Computed values

According to DFT-r2SCAN, La2OS2 (Pnma, #62) (T/K = 600) has a median group velocity of heat-carrying phonons along the direction of highest thermal conductivity of 1.7 km/s and a median lifetime of heat-carrying phonons along the direction of highest thermal conductivity of 3.7 ps. At the HSE06 + spin-orbit coupling level, hole carriers in ordered BaSr1.5Ca0.5MgSi2O8 (Pm, #6) shows a Seebeck coefficient α for a doping density of 1e+18/cm³ at 600 K of 818 μV/K, a Seebeck coefficient α for a doping density of 1e+19/cm³ at 600 K of 619 μV/K, a Seebeck coefficient α for a doping density of 1e+20/cm³ at 600 K of 421 μV/K and a Seebeck coefficient α for a doping density of 1e+21/cm³ at 600 K of 226 μV/K. According to r2SCAN+rVV10, Sr2BaTe3 (P-3m1, #164) (remark: without LO-TO splitting) has a highest optical phonon frequency at Γ of 153 cm⁻¹. At the DFT-r2SCAN level, IrCuCa3O6 (C2/c, #15) shows an rms displacement of Ca along the a axis at 298 K of 0.083 Å, a r.m.s. amplitude of vibration of calcium parallel to the b axis at 298 K of 0.084 Å, an rms displacement of Ca along c at 298 K of 0.080 Å, an rms displacement of Cu along the a axis at 298 K of 0.075 Å, a r.m.s. amplitude of vibration of copper parallel to the b axis at 298 K of 0.095 Å and an rms displacement of Cu along c at 298 K of 0.072 Å. According to DFT-r2SCAN, CuGeF6 (P-1, #2) (T/K = 600) has a κ_ph ∥ a of 2.9 W m-1 K-1, a κ_lat (b axis) of 2.2 W m-1 K-1 and a c-axis lattice thermal conductivity of 3.5 W m-1 K-1. At the r2SCAN+rVV10 level, Sr3US6 (R-3c) (at 600 K) shows a heat-carrier mean free path (median) of 11 nm, a thermal-conductivity-weighted median phonon group velocity of 2.0 km/s and a median relaxation time of heat-carrying phonons of 3.9 ps. At the r2SCAN+rVV10 level, calcium superoxide (P2/m, #10) shows a lattice vibrational free energy at 50 K of 60 meV atom⁻¹, a lattice vibrational free energy at 100 K of 57 meV atom⁻¹, a lattice vibrational free energy at 200 K of 40 meV atom⁻¹, a lattice vibrational free energy at 298 K of 14 meV atom⁻¹, a lattice vibrational free energy at 600 K of -102 meV atom⁻¹ and a lattice vibrational free energy at 1000 K of -310 meV atom⁻¹. According to DFT-r2SCAN, FeU2S5 (C2/c) (at 300 K) has a phonon frequency below which 50% of the heat is carried of 38 cm⁻¹ and a phonon frequency below which 90% of the heat is carried of 93 cm⁻¹. According to DFT-r2SCAN, MgSr3Ge2 (Ibam, #72) (T/K = 600) has a phonon frequency below which 50% of the heat is carried of 35 cm⁻¹ and a phonon frequency below which 90% of the heat is carried of 118 cm⁻¹. According to r2SCAN+rVV10 and r2SCAN, Al2MgTe3Se (P1, #1) has an electron Fröhlich coupling constant of 0.606, an e⁻ polaron binding energy of 22 meV, an electron effective mass including polaronic renormalisation of 0.48 m₀ and a mean energy of the longitudinal polar phonons of 36 meV. According to r2SCAN+rVV10 and PBEsol+U, VIn2Te4 (P-3m1, #164) has a frequency of the highest polar LO mode of 219 cm⁻¹. At the r2SCAN + spin-orbit coupling level, n-type carriers in ordered Ba0.2Sr0.8Te (I4/mmm, #139) shows a Seebeck coefficient α for a doping density of 1e+18/cm³ at 900 K of -606 μV/K, a Seebeck coefficient α for a doping density of 1e+19/cm³ at 900 K of -408 μV/K, a Seebeck coefficient α for a doping density of 1e+20/cm³ at 900 K of -219 μV/K and a Seebeck coefficient α for a doping density of 1e+21/cm³ at 900 K of -72 μV/K. According to r2SCAN+rVV10 and r2SCAN, bismuthyl nitrate (Aem2, #39) has an elastic constant C11 of 44.3 GPa, an elastic constant C12 of 33.2 GPa, an elastic constant C13 of 22.7 GPa, an elastic constant C22 of 108 GPa, an elastic constant C23 of 23.3 GPa and an elastic constant C33 of 86.9 GPa. According to HSE06 + spin-orbit coupling, hole carriers in ordered Cd0.5Zn0.5Te (P3m1, #156) has a peak relaxation-time-normalized power factor at 300 K of 4.3 ×10¹⁰ W/(m K² s), a peak relaxation-time-normalized power factor at 600 K of 14 ×10¹⁰ W/(m K² s) and a peak relaxation-time-normalized power factor at 900 K of 24 ×10¹⁰ W/(m K² s). At the HSE06 + spin-orbit coupling level, holes in NaCuTe (P4/nmm) shows a Seebeck coefficient α for a doping density of 1e+18/cm³ at 900 K of 633 μV/K, a Seebeck coefficient α for a doping density of 1e+19/cm³ at 900 K of 437 μV/K, a Seebeck coefficient α for a doping density of 1e+20/cm³ at 900 K of 256 μV/K and a Seebeck coefficient α for a doping density of 1e+21/cm³ at 900 K of 115 μV/K. At the r2SCAN+U level, ScNiF5 (C2/c, #15) shows a lattice vibrational free energy at 50 K of 53 meV atom⁻¹, a lattice vibrational free energy at 100 K of 51 meV atom⁻¹, a lattice vibrational free energy at 200 K of 40 meV atom⁻¹, a lattice vibrational free energy at 298 K of 20 meV atom⁻¹, a lattice vibrational free energy at 600 K of -79 meV atom⁻¹ and a lattice vibrational free energy at 1000 K of -269 meV atom⁻¹. According to DFT-r2SCAN, PtEu2BaO5 (P-4b2, #117) (T/K = 300) has an a-axis lattice thermal conductivity of a single 100 nm grain of 1.7 W m-1 K-1, a κ_L ∥ b (within one 100 nm grain) of 1.7 W m-1 K-1 and a κ_L ∥ c (within one 100 nm grain) of 2.2 W m-1 K-1. According to r2SCAN + spin-orbit coupling, n-type carriers in ordered Sr0.5Ca0.5ZrO3 (Cmmm, #65) has a Seebeck coefficient α for a doping density of 1e+18/cm³ at 300 K of -489 μV/K, a Seebeck coefficient α for a doping density of 1e+19/cm³ at 300 K of -297 μV/K, a Seebeck coefficient α for a doping density of 1e+20/cm³ at 300 K of -134 μV/K and a Seebeck coefficient α for a doping density of 1e+21/cm³ at 300 K of -36 μV/K. At the DFT-r2SCAN level, Hf3B4 (Immm, #71) shows a λ of 0.25, a relative contribution of the three lowest phonon branches to λ of 21 %, a superconducting critical temperature T_c of 0.00 K, a superconducting Tc from anisotropic theory of 0.00 K, a γ (with electron-phonon mass enhancement) of 4.8 mJ/(K² mol of formula units) and an electronic density of states N(E_F) for both spin directions of 0.23 per eV per atom. According to DFT-r2SCAN, lutetium pyrosilicate (C2/m, #12) (T/K = 300) has a heat-carrier mean free path (median) of 68 nm, a thermal-conductivity-weighted median phonon group velocity of 3.0 km/s and a median relaxation time of heat-carrying phonons of 17 ps. According to r2SCAN+U, CrAlNiO4 (P41, #76) has a lattice vibrational free energy at 50 K of 79 meV atom⁻¹, a lattice vibrational free energy at 100 K of 79 meV atom⁻¹, a lattice vibrational free energy at 200 K of 73 meV atom⁻¹, a lattice vibrational free energy at 298 K of 62 meV atom⁻¹, a lattice vibrational free energy at 600 K of -6 meV atom⁻¹ and a lattice vibrational free energy at 1000 K of -150 meV atom⁻¹. According to DFT-r2SCAN, rubidium hexafluoroplatinate(IV) (P-3m1, #164) (T/K = 300) has a cubic-to-harmonic force ratio in percent at classical thermal displacements of 19, a percent of heat-carrying phonon scattering due to four-phonon processes of 25 and a percentage contribution of tunneling to thermal conductivity of 14. At the HSE06 + spin-orbit coupling level, hole carriers in CuY3O6 (P-1, #2) shows a Seebeck coefficient α for a doping density of 1e+18/cm³ at 600 K of 745 μV/K, a Seebeck coefficient α for a doping density of 1e+19/cm³ at 600 K of 546 μV/K, a Seebeck coefficient α for a doping density of 1e+20/cm³ at 600 K of 347 μV/K and a Seebeck coefficient α for a doping density of 1e+21/cm³ at 600 K of 146 μV/K. At the r2SCAN + spin-orbit coupling level, n-type carriers in Y4Te3Se4 (C2/m, #12) shows a Seebeck coefficient α for a doping density of 1e+18/cm³ at 300 K of -591 μV/K, a Seebeck coefficient α for a doping density of 1e+19/cm³ at 300 K of -397 μV/K, a Seebeck coefficient α for a doping density of 1e+20/cm³ at 300 K of -228 μV/K and a Seebeck coefficient α for a doping density of 1e+21/cm³ at 300 K of -78 μV/K.